ωB97M-V/SMD//B3LYP-D4 with no outer waters gives the monoanion [Ru(C3H2O4)(OH)(H2O)4]⁻ in water solution (octahedral, singlet, ligand bound by 1 carboxyl O; ligand, in any protonation state: malonate) a Ru–ligand Wiberg bond order (carboxyl O donor) of 0.35, a Ru–hydroxido Wiberg BO of 0.43, a minimum ruthenium–water Wiberg bond index of 0.24 and a WBI_max(Ru–OH₂) of 0.30.